DFT results

According to r²SCAN, La2FeIr2 (Immm) has an average volume per atom of 22 A^3/atom.